Computed values

clean Cu(111), Pt atom (in C8H13Pt; bonded to 7 C, and to 3 Cu of the surface) of the adsorbed product of the step Pt(MeCp)Me3 → Pt(MeCp)Me2* + Me*, θ = 1.14 nm⁻²
functional: r2SCAN+rVV10
remark: the product may have lower forms
distance from Pt to its nearest bonded C neighbour: 2.07 Å
longest Pt–C bond: 2.40 Å
length of the shortest bond from platinum to surface copper: 2.69 Å
longest Pt–Cu bond length to the surface: 2.99 Å
height above the topmost non-hydrogen atom of the adsorbate-free surface: 2.5 Å